DFT results

We ran r2SCAN on In2 N3 Sc1 (Imm2, No. 44) and found that its lowest q = 0 optical phonon frequency ν_opt (minus sign if imaginary) is 108.7 cm-1, its one-third of the trace of the high-frequency dielectric tensor is 6.524 and its long-wavelength index of refraction (isotropic average) is 2.554. When Ca3 S8 Sn1 Sr3 (R-3m, No. 166) ([11-20] axis strained by +3%, remaining dimensions unchanged) is calculated with r2SCAN, the lowest q = 0 optical phonon frequency ν_opt (minus sign if imaginary) is 74.11 cm-1, the one-third of the trace of the high-frequency dielectric tensor is 4.453 and the long-wavelength index of refraction (isotropic average) is 2.110.